Computed values

At the PBEsol level, rhombohedral In3AlSe6 (R3) ((0001)-plane biaxial strain: -1.5%) shows a frequency of the lowest Γ-point optical mode (negative values denote imaginary frequencies) of 48.38 1/cm.

At the r2SCAN level, trigonal Ba3SrNb2O9 (P-3m1) shows a frequency of the lowest Γ-point optical mode (negative values denote imaginary frequencies) of -88.70 1/cm, an average high-frequency dielectric constant of 4.226, a long-wavelength index of refraction (isotropic average) of 2.056 and an optical anisotropy Δn (ne − no) of -0.082.

According to PBEsol, tetragonal Ga3SbAs2 (I-4m2) has a frequency of the lowest Γ-point optical mode (negative values denote imaginary frequencies) of 55.86 1/cm, an average lattice thermal conductivity at room temperature of 19.24 W m⁻¹ K⁻¹, a κL (⊥ c, 300 K) of 20.81 W m⁻¹ K⁻¹ and a κl,avg (300 K, no isotope scattering) of 19.59 W m⁻¹ K⁻¹.

At the MACE-MPA-0 (machine-learned potential) level, tetragonal TaCu3 (I4/mmm) (cell parameters taken from TaNi3) shows a frequency of the lowest Γ-point optical mode (negative values denote imaginary frequencies) of 116.3 1/cm.